Computed values

| compound | symmetry | case | functional | remark | result |
|---|---|---|---|---|---|
| clean W(110) | - | reaction Ru(dmbd)(CO)3 → Ru(dmbd)(CO)2* + CO* (dissociative adsorption; dmbd = 2,3-dimethylbutadiene), periodic surface cell, 1.13 nm² | r2SCAN+rVV10 | not checked against measurements | reaction energy (from the separated reactants to the product, at the best site found) -6.31 eV |
| reaction MoH2Cp2* → MoHCp2* + H* on Mo(321) precovered with 10.8 NH per nm² | - | cell cross-section 1.67 nm^2 | harmonic transition-state theory on optB88-vdW//rev-vdW-DF2 | the same calculation in rev-vdW-DF2 missed its lab check on clean surfaces' barriers; no saddle, as the path falls straight to the products; may be too fast, as any rise to the separated fragments isn't counted | log10 of the reaction probability per collision from the gas (300 °C, if the layer doesn't block it) -4.5 |
| initially bare bixbyite Y2O3(111), after adsorbing 3.1 HBr per nm² | - | removal of one surface atom as YBr3(g), 1.94 nm² cell | HSE06//r2SCAN+rVV10 | not checked against measurements; a rebuilt layer, which a real surface needn't reach; an upper bound | removal energy (at the easiest site found, with any ligands taken from the surface) 6.37 eV |
| cubic scandium(III) oxide | Ia-3 | nearest-neighbor N_O–H_i pair, lowest formation energy configuration for each q | r2SCAN | the pair may not be bound; not checked against measurements | lowest principal value of the elastic dipole (positive if it expands the crystal) (charge -2, Fermi level at the valence band top) 6.0 eV; middle principal value of the elastic dipole (positive if it expands the crystal) (charge -2, Fermi level at the valence band top) 9.0 eV; highest principal value of the elastic dipole (positive if it expands the crystal) (charge -2, Fermi level at the valence band top) 10.2 eV |
| amorphous oxide with a metal composition of In:Ga:Zn = 2:3:1 | - | O atom (bonded to 3 In and 1 Zn; 2.96 Å from the defect) at interstitial H (charge +1; as a hydroxyl; nearest metals Ga at 2.4 Å, Ga at 2.6 Å, In at 2.7 Å, Ga at 2.8 Å and Ga at 3.0 Å) | LAK on r2SCAN geometries | such values missed their lab check; a learned potential made the glass; the sign means little, as η is near 1 | quadrupole coupling C_Q of ¹⁷O -2.27 MHz |
| Zn-doped polar orthorhombic Hf0.5Zr0.5O2 (Pca2₁) with Zn on 3.12% of cation sites and charge-compensating vacancies on 1.56% of O sites | - | ε_biax = +2%, (111) film, one Zr16Hf15ZnO63 SQS, monodomain, axes: 1 long, 3 along P (P = 0 in fluorite) | r2SCAN+rVV10 | not checked against measurements | piezoelectric constant d33,f of a clamped film (along its normal) 0.22 pm/V |
| reaction Zr(N(CH3)2)(Cp)* → Zr(N(CH3)2)* + (Cp)* on Al-terminated D023-ZrAl3(110) | - | - | harmonic transition-state theory on r2SCAN+rVV10//rev-vdW-DF2 | the same calculation in rev-vdW-DF2 missed its lab check on barriers | log10 of the forward rate constant in s⁻¹ (200 °C) -11.1; log10 of the forward rate constant in s⁻¹ (300 °C) -6.6; log10 of the forward rate constant in s⁻¹ (400 °C) -3.5; log10 of the backward rate constant in s⁻¹ (300 °C, per site at unit coverages) 6.9 |
| the gas-phase dissociative ionization e⁻ + W(CO)4(thf) → W(CO)4⁺ + THF + 2 e⁻ | - | thf: tetrahydrofuran | B2GP-PLYP-D3(BJ)//ωB97X-D3(BJ) | not checked against measurements | thermochemical threshold energy at 0 K 10.04 eV |